Calculated properties

r²SCAN predicts that NaCdSb [No. 62] has a cell parameter a of 7.980 Å, a b-axis lattice constant of 4.750 Å and a c-axis length of 8.514 Å.

PBE+D3(BJ) predicts that Bi substituting for Se (next to 3 W) in WMoSe2S2 [P3m1] (1 in 8) has a cell parameter a of 3.219 Å, a c-axis length of 12.64 Å, an average nearest-neighbor distance at the 3-coordinate dopant site of 2.874 Å and a per-atom volume change ΔV/V0 of 1.980 %.

PBE predicts that Ag substituting for Si (site 4 of 4) in SiO2 [P1] (1 in 8) has a cell parameter a of 5.194 Å, a b-axis lattice constant of 7.002 Å, a c-axis length of 7.003 Å, an average nearest-neighbor distance at the 4-coordinate dopant site of 2.036 Å and a per-atom volume change ΔV/V0 of -2.254 %.

PBEsol predicts that Ga5N2As3 [C2] has a cell parameter a of 11.41 Å, a b-axis lattice constant of 5.180 Å, a c-axis length of 8.125 Å, a density of 5.782 g/cm3, a ⟨dNN⟩ of 2.117 Å and a lattice angle β of the conventional cell of 134.0 degrees.